First-principles data

orthorhombic GaV$_{5}$ (space group Cmmm, No. 65) was studied in PBEsol, where its computed E$_{g}$ equals 0.0 eV.
Within HSEsol, monoclinic AlMo$_{3}$Nb$_{2}$ (space group P2/m, No. 10) is found to have a density of states within about 0.4 eV of the Fermi energy of 0.610 states/eV per atom.
monoclinic CaMgS$_{3}$Sr (space group C2/c, No. 15) was studied in PET-OMat-S (machine-learned potential) (remark: without LO-TO splitting), where its highest optical phonon frequency at Γ equals 288 cm⁻¹.
tetragonal ordered Sn$_{0.5}$Si$_{0.5}$O$_{2}$ (space group I4$_{1}$/a, No. 88) was studied in PBEsol, where its computed E$_{g}$ equals 2.1 eV.
monoclinic Cl$_{3}$HgLi (space group C2/m, No. 12) was studied in r²SCAN+D3(BJ), where its mass per unit volume equals 4.286 g/cm^3, its mean NN distance equals 2.443 Å, its unit-cell parameter a equals 12.68 Å, its lattice parameter b equals 3.726 Å, its cell parameter along the c axis equals 10.29 Å and its β (conventional cell) equals 90.28 degrees.
tetragonal AuTaTi (space group P4/nmm, No. 129) was studied in PBEsol (remark: without LO-TO splitting), where its highest optical phonon frequency at Γ equals 252 cm⁻¹.
trigonal AsAuGe (space group P3m1, No. 156) was studied in r²SCAN+rVV10, where its enthalpy of formation equals 0.1 eV/atom.
monoclinic Al$_{3}$InN$_{2}$Sb$_{2}$ (space group Cm, No. 8) was studied in PBEsol (remark: without LO-TO splitting), where its highest optical phonon frequency at Γ equals 804 cm⁻¹.
monoclinic F$_{6}$NS$_{2}$Sb (space group C2/m, No. 12) was studied in r²SCAN+D3(BJ), where its atomic volume equals 16 Å3/atom.
cubic FeGeOsRh (space group F$\bar{4}$3m, No. 216) was studied in SevenNet-0 (machine-learned potential), where its enthalpy of formation equals -0.1 eV/atom.
tetragonal Ag$_{2}$PbS$_{4}$Zn (space group I$\bar{4}$2m, No. 121) (under 3 GPa pressure) was studied in PBEsol, where its lowest zone-center optical phonon frequency (negative if imaginary) equals 34.69 cm⁻¹.
tetragonal AlAs$_{3}$B$_{2}$ (space group I$\bar{4}$m2, No. 119) was studied in r2SCAN (remark: doubtful: two programs disagree under PBEsol), where its lattice contribution to the c-axis thermal conductivity at room temperature equals 66.12 W/m·K.
Within MACE-MPA-0 (machine-learned potential), rhombohedral Bi$_{2}$NaO$_{6}$Sc (space group R3, No. 146) is found to have a C44 of 43.43 GPa, an isotropic Poisson ratio (VRH) of 0.303, an isotropic aggregate V$_{P}$ of 4.784 km s⁻¹, an aggregate shear-wave velocity V$_{S}$ of 2.543 km s⁻¹ and a Debye temperature derived from elastic moduli of 346.7 K.
Within PBEsol, orthorhombic AlAs$_{6}$Ga$_{3}$In$_{2}$ (space group Pmm2, No. 25) is found to have an atomic volume of 24 Å3/atom.
tetragonal AgGaMn$_{2}$Te$_{4}$ (space group I$\bar{4}$2m, No. 121) (at the lattice parameters of AgMn$_{2}$InTe$_{4}$) was studied in PBEsol+DMFT, where its maximum PM-phase persistent d-shell moment equals 4.835 μ_B and its largest instantaneous d-shell magnetic moment equals 4.852 μ_B.
Within PET-OMAD-S (machine-learned potential), monoclinic GeSc (space group P2$_{1}$/m, No. 11) is found to have an ω$_{max}$(Γ) of the simulation cell of 276.8 cm⁻¹.
Within WC, Ta2ZnGa3 (space group R-3m) is found to have a density of states within about 0.2 eV of the Fermi energy of 0.234 states/eV per atom.
Within mTASK, rhombohedral BiLaMg$_{2}$O$_{6}$ (space group R$\bar{3}$, No. 148) is found to have a computed minimum vertical band gap of 3.549 eV.
Within GW (G₀W₀@PBE), tetragonal BeCdSe$_{4}$Zn$_{2}$ (space group P$\bar{4}$2m, No. 111) (at the lattice parameters of BeZn$_{2}$CdS$_{4}$) is found to have a computed minimum vertical band gap of 3.078 eV.
Within rVV10, trigonal SSeSn$_{2}$Te$_{2}$ (space group P3m1, No. 156) (biaxially strained by +2% in the (0001) plane, cell otherwise fixed) (remark: doubtful: it relaxed to a cell whose proportions differ from the given one's by over 8%) is found to have a computed E$_{g}$ of 0.0 eV.
Within PET-OMat-S (machine-learned potential), tetragonal ordered Sn$_{0.5}$Ge$_{0.5}$Se$_{2}$ (space group P$\bar{4}$2c, No. 112) is found to have a lowest zone-center optical phonon frequency (negative if imaginary) of 44.53 cm⁻¹, a mean κ$_{lat}$ (T = 300 K) of 1.004 W/m·K, a 300 K lattice thermal conductivity (LTC) transverse to the c axis of 0.979 W/m·K, a lattice contribution to the c-axis thermal conductivity at room temperature of 1.055 W/m·K and an average lattice thermal conductivity of the isotopically pure crystal at room temperature of 1.019 W/m·K.
Within HSE06+D3(BJ), monoclinic GaI$_{2}$InSe$_{2}$ (space group Cm, No. 8) (+0.75% (010) biaxial strain) (remark: without LO-TO splitting) is found to have a highest optical phonon frequency at Γ of 268 cm⁻¹.
Within HISS+SOC, tetragonal CaNiSn$_{3}$ (space group I4mm, No. 107) is found to have a density of states within about 0.2 eV of the Fermi energy of 0.247 states/eV per atom.
cubic CuHf$_{2}$Ru (space group Fm$\bar{3}$m, No. 225) was studied in r2SCAN, where its lowest zone-center optical phonon frequency (negative if imaginary) equals 118.7 cm⁻¹.
Within PBEsol, In4GaAs5 (space group Imm2) is found to have a lowest zone-center optical phonon frequency (negative if imaginary) of 44.47 cm⁻¹.
rhombohedral In$_{2}$Lu$_{2}$S (space group R$\bar{3}$m, No. 166) (at the lattice parameters of Sc$_{2}$In$_{2}$S) was studied in r2SCAN, where its density of states within about 0.2 eV of the Fermi energy equals 0.487 states/eV per atom.
beta″-Al$_{3}$Mg was studied in HISS+SOC, where its computed E$_{g}$ equals 0.0 eV.
tetragonal Ge$_{2}$HfNi$_{2}$Pd (space group P4mm, No. 99) (biaxially strained by +3% in the (001) plane, cell otherwise fixed) was studied in PBEsol, where its phonon-limited basal-plane resistivity at room temperature equals 71.95 micro-ohm cm, its phonon-limited electrical resistivity ρ$_{c}$ at room temperature equals 131.3 micro-ohm cm, its electron-phonon coupling constant λ equals 0.984 and its average distance an electron travels between collisions at room temperature equals 1.617 nm.
tetragonal Al$_{2}$Co$_{3}$Cu (space group P4mm, No. 99) was studied in MACE-MPA-0 (machine-learned potential), where its enthalpy of formation equals -0.2 eV/atom.
NbW4RuC6 (space group P-6m2, hexagonal) was studied in r2SCAN, where its enthalpy of formation equals -0.1 eV/atom.
monoclinic AlB$_{2}$GaP$_{4}$ (space group Pm, No. 6) (-0.8% (100) biaxial strain) was studied in MACE-MPA-0 (machine-learned potential), where its strain energy E$_{s}$ equals 1.177 meV/atom and its average in-plane normal stress (+ tensile, − compressive) equals -1.496 GPa.
PtS (space group P42/m) (+0.75% biaxial strain in the (001) plane) was studied in HSE06, where its computed minimum vertical band gap equals 1.296 eV, its strain energy E$_{s}$ equals 1.557 meV/atom and its average in-plane normal stress (+ tensile, − compressive) equals 1.944 GPa. Experimentally, unstrained PtS (P42/mmc) has an optical gap of 0.8 eV (300 K, direct).